First-principles data

Formula; Space group; System; Theory; Remark; Surface formation energy [J/m²]
Ti3Ni; Cmcm; (001) surface, 6.1 Å film; HSE06; doubtful: it includes the strain energy of another functional's geometry; 2.25
In2 Ir2 Sr1; P4/nmm; (100) face, 9.0 Å film; GGA-PBEsol; -; 0.94
Ag3 Au1 Mg1; Cmcm; (110) face, 7.9 Å film; r²SCAN; -; 1.15
BiTeS2O; P4/nmm; (101) surface, 11.3 Å film; GGA-PBEsol; -; 0.43
Ge2 Ni1 Sr2; C2/m; (010) face, 4.3 Å film; r2SCAN+SOC; doubtful: it includes the strain energy of another functional's geometry; 0.70
Cs1 F1 I1; I4/mmm; (110) face, 9.3 Å film; SevenNet-l3i5+D3(BJ) (machine-learned potential); -; 0.16
Se1 Si1 Y2; R-3m; (11-20) face, 10.1 Å film; GGA-PBEsol; -; 1.39
Ir3 Ru1; R-3m; (10-10) face, 7.8 Å film; GGA-PBEsol; -; 3.23
TiB; Cmcm; (100) surface, 4.9 Å film; rMS-RPBEl; doubtful: it includes the strain energy of another functional's geometry; 3.32
TaAl; P63/mmc; (11-20) surface, 8.7 Å film; HSE06; doubtful: it includes the strain energy of another functional's geometry; 2.35
Fe1 Pt2 Ta1; I4/mmm; (100) face, 3.8 Å film; GGA-PBEsol; -; 2.76
Au2 Ba2 Sn1; Immm; (010) face, 9.6 Å film; GGA-PBEsol; -; 0.58
Al5 Se8; F-43m; (001) face, 5.2 Å film; r²SCAN; -; 0.10
Al1 Nb5 W4; P4/mmm; (101) face, 6.4 Å film; HSE06; doubtful: it includes the strain energy of another functional's geometry; 3.30
CuGaSTe; Cc; (010) surface, 4.0 Å film; MACE-MPA-0 (machine-learned potential); -; 0.24
Sc3Zr2Co2; C2/m; (001) surface, 22.3 Å film; LDA; doubtful: it includes the strain energy of another functional's geometry; 1.59